Simulation summary

According to r²SCAN, Hf2ZrIr6Pt3 (C2/m) has a ρ of 19.45 g cm⁻³, a mean nearest-neighbour (NN) spacing of 2.789 angstrom, a cell length a of 9.645 angstrom, a b-axis lattice constant of 5.639 angstrom, a length of lattice vector c of 6.864 angstrom and a conventional unit cell angle β of 91.04 °.
At the GGA-PBEsol level, Li2BaTiO4 (I-42m) shows an average volume per atom of 13.0 A^3/atom.
According to MS-PBEl, Re5Ga (Cmmm) (ε_biax = +3% in the (100) plane) has a density of states N(E) averaged over approximately E_F ± 0.2 eV of 1.018 states/eV per atom.
According to HSE, Mg2GeO4 (Imma) (ε = +2% along [001], all other strain components zero) has a theoretical direct band gap of 4.891 eV, an elastic strain energy of 2.895 meV atom⁻¹ and a uniaxial stress (+ tensile, − compressive) of 4.406 GPa. When Mg2GeO4 (spinel, Fd-3m) is measured, the optical gap is 5.1 eV (film, spectroscopic ellipsometry).
At the PET-MAD-S 1.6 (machine-learned potential) level, TiRuRhIn (F-43m) shows a heat of formation of -0.67 eV per atom.
According to LDA, Mo2SeTe3 (Pm) (+3% uniaxial strain along [100]) has a density of states N(E) averaged over approximately E_F ± 0.2 eV of 0.410 states/eV per atom, an elastic strain energy of 7.100 meV atom⁻¹ and a uniaxial stress (+ tensile, − compressive) of 3.333 GPa.
At the r²SCAN level, Cr2Ta2C3 (C2/m) shows a lowest optical-branch frequency at the BZ center (negative for an imaginary mode) of 129.0 cm⁻¹.
At the r2SCAN+D3(BJ) level, Y2ScInN4 (P4/mmm) (ε_biax = +1.5% in the (001) plane) (remark: doubtful: the gap is so narrow that the bands may be crossed or inverted) shows a theoretical energy gap of 0.13 eV.
At the GGA-PBEsol level, Ag2ZnSiS2TeSe (P1) shows a hole eff. mass (directional harmonic avg.) of 0.709 m₀, a Voigt–Reuss–Hill shear modulus of 18.94 GPa, a VRH Young's modulus of 51.49 GPa, a maximum zone-centre phonon frequency ω_max of the modelled cell of 481.0 cm⁻¹, an alloy formation enthalpy from the C2 parent compounds Ag2ZnSiS2Te2 and Ag2ZnSiS2Se2 of 3.056 meV atom⁻¹ and a Poisson's ratio from the Hill-averaged bulk and shear moduli of 0.359.
At the HSE level, Hg3ZnSe3Te (R3m) shows a conduction-band effective mass of 0.03 m₀.
According to PET-OMat-S (machine-learned potential), Hf2ZrTi3N6 (C2/m) (6 GPa) has a lowest optical-branch frequency at the BZ center (negative for an imaginary mode) of 93.49 cm⁻¹.
According to HSE06+D3(BJ), WMo3Se4Te4 (P3m1) has a theoretical energy gap of 0.79 eV.
According to r2SCAN+D3(BJ)-ATM, LaYNb2O8 (I-4) has a theoretical direct band gap of 4.515 eV.
At the LDA level, Li2Hg2PSb (R3m) (in the Li2Cd2PSb lattice) shows a theoretical energy gap of 0.00 eV.
At the r²SCAN level, TaRu2Pt (I-4m2) shows an electrical resistivity at 300 K of 19.2 micro-ohm cm.
According to r2SCAN+rVV10, Cd4ZnSe2Te3 (Imm2) has a theoretical energy gap of 1.00 eV.